First-principles data

compound, theory, remark, log10 of the backward rate constant in site⁻¹ s⁻¹ at 300 °C and unit coverages
formation of HBr* and OH* from H₂O* and Br* on Si-terminated MoSi₂(101̄1) (hexagonal phase), harmonic transition-state theory on r2SCAN+rVV10//rev-vdW-DF2, the same calculation in rev-vdW-DF2 missed its lab check on barriers, 10.8
the reaction Si3H8* → SiH3SiHSiH3* + H* on Ni/Si-terminated NiSi(010) (axes b < a < c), harmonic transition-state theory on optB88-vdW//rev-vdW-DF2, the same calculation in rev-vdW-DF2 missed its lab check on barriers; the surface itself rearranges; a bond is so stretched that an adsorbate may be little more than its pieces; further bonds break past the saddle, 5.5
Al(CH₃)I(a) → Al(CH₃)(a) + I(a) on the Mo(321) facet, harmonic transition-state theory on r2SCAN+rVV10//rev-vdW-DF2, "the same calculation in rev-vdW-DF2 missed its lab check on barriers; no saddle, as the path falls straight to the products; a reactant or product has no intact minimum", 11.0
the reaction Ti(NH2)(HI)I3* → Ti(NH2)I3* + HI* on N/Ti-terminated TiN(100), harmonic transition-state theory on rev-vdW-DF2, "this method missed its lab check on barriers; the path may rise further; only an estimate, as no saddle converged", 1.5